- Ca₂HgO₃ in Immm, orthorhombic: r2SCAN energy of formation -2.26 eV per atom
- CdZn₄Se₃Te₂ in Cm, monoclinic, +1.6% isotropic strain within the (001) plane: r2SCAN (remark: doubtful) hole mass (harmonic mean over directions) 0.278 m_e
- Ag₈Si in I4/mmm, tetragonal: LDA density of states within about 0.2 eV of the Fermi level 0.253 states/eV per atom
- Hf2C in Pnma: PBEsol energy of formation -0.67 eV per atom
- Ac₂HfN₂Se₂ in I4/mmm, tetragonal: PBEsol volume 20.7 Å³ per atom
- Li₂MgSnS₄ in I4̄, tetragonal: rSCAN (remark: doubtful: it includes the strain energy of another functional's geometry) energy of formation -1.24 eV per atom
- ZrNAt in Pmmn, orthorhombic: r2SCAN+D3(BJ) bulk modulus 41 GPa
- Rb₄IrO₄ in C2/m, monoclinic: r2SCAN (remark: doubtful) mean electron mass 4.07 electron masses